Simulation summary

According to rev-vdW-DF2, an ordered monolayer of the amine C18H39N (R-NH2 → RNH2*, R = octadecyl) on bare Cu2O(111) (4.84 molecules per nm², 3 per cell) (remark: this kind of calculation missed its lab check; such tilts were far too large; a non-stoichiometric surface may be more stable; not every molecule is bonded to the surface; includes a rearrangement of the surface) has an average chain tilt angle with respect to the surface normal of 32.7 deg.
At the rev-vdW-DF2 level, an ordered monolayer of the alkyne C20H38 (R-C≡CH → RCC* + ½ H2, R = octadecyl) on clean Ru(0001) single-crystal surface (4.54 molecules per nm², 2 per cell) (remark: this kind of calculation missed its lab check; such tilts were far too large) shows an average chain tilt angle with respect to the surface normal of 38 deg.
At the rev-vdW-DF2 level, an ordered monolayer of the phosphonic acid C18H39O3P (R-PO(OH)2 → RPO3H* + ½ H2, R = octadecyl) on clean Ta(110) single-crystal surface (5.21 molecules per nm², 2 per cell) (remark: this kind of calculation missed its lab check; such tilts were far too large) shows an average chain tilt angle with respect to the surface normal of 23 deg.
According to rev-vdW-DF2, an ordered monolayer of the carboxylic acid C13H10O2 (R-COOH → RCOO* + ½ H2, R = biphenyl-4-yl) on clean Cu(111) single-crystal surface (5.21 molecules per nm², 2 per cell) (remark: this kind of calculation missed its lab check; such tilts were far too large) has an average chain tilt angle with respect to the surface normal of 4.5 deg.
According to rev-vdW-DF2, an ordered monolayer of the sulfonic acid C10H5F17O3S (R-SO3H → RSO3* + H*, R = 1H,1H,2H,2H-perfluorodecyl, H* on a surface anion) on clean monoclinic HfO2(-111) (3.44 molecules per nm², 3 per cell) (remark: this kind of calculation missed its lab check; such tilts were far too large) has an average chain tilt angle with respect to the surface normal of 35.3 deg.
At the rev-vdW-DF2 level, an ordered monolayer of the carboxylic acid C13H10O2 (R-COOH → RCOO* + H*, R = biphenyl-4-yl, H* on a surface anion) on TiO2 (anatase, (101) surface, no adsorbates) (3.45 molecules per nm², 2 per cell) (remark: this kind of calculation missed its lab check; such tilts were far too large; protons moved, so the layer isn't quite the equation's product) shows an average chain tilt angle with respect to the surface normal of 40 deg.
At the rev-vdW-DF2 level, an ordered monolayer of the alkene C13H26 (Si-H* + R-CH=CH2 → Si-CH2CH2R*, R = undecyl) on H-passivated Si(111) surface with one H per top-layer Si (3.91 molecules per nm², 2 per cell) (remark: this kind of calculation missed its lab check; such tilts were far too large) shows an average chain tilt angle with respect to the surface normal of 50 deg.
At the rev-vdW-DF2 level, an ordered monolayer of the carboxylic acid C13H26O2 (R-COOH → RCOO* + ½ H2, R = dodecyl) on clean Ag(111) single-crystal surface (5.56 molecules per nm², 2 per cell) (remark: this kind of calculation missed its lab check; such tilts were far too large) shows an average chain tilt angle with respect to the surface normal of 25 deg.
At the rev-vdW-DF2 level, an ordered monolayer of the alcohol C4H10O (R-OH → RO* + H*, R = butyl, H* on a surface anion) on clean monoclinic WO3(001) (3.69 molecules per nm², 2 per cell) (remark: this kind of calculation missed its lab check; such tilts were far too large; protons moved, so the layer isn't quite the equation's product) shows an average chain tilt angle with respect to the surface normal of 47 deg.
According to rev-vdW-DF2, an ordered monolayer of the silanetriol C8H20O3Si (O-H* + R-Si(OH)3 → O-Si(OH)2R* + H2O, R = octyl) on hydroxylated (0001) surface of α-Al2O3 with a bridging OH coverage of 15.3 per nm² (3.41 molecules per nm², 2 per cell) (remark: this kind of calculation missed its lab check; such tilts were far too large; the silanes aren't cross-linked) has an average chain tilt angle with respect to the surface normal of 47 deg.
According to rev-vdW-DF2, an ordered monolayer of the alkyne C8H6 (R-C≡CH → RCC* + ½ H2, R = phenyl) on bare W(110) (4.04 molecules per nm², 2 per cell) (remark: this kind of calculation missed its lab check; such tilts were far too large) has an average chain tilt angle with respect to the surface normal of 20.5 deg.
At the rev-vdW-DF2 level, an ordered monolayer of the phosphonic acid C8H19O3P (R-PO(OH)2 → RPO3* + H2, R = octyl) on pristine TiN(100) (4.48 molecules per nm², 2 per cell) (remark: this kind of calculation missed its lab check; such tilts were far too large) shows an average chain tilt angle with respect to the surface normal of 39.5 deg.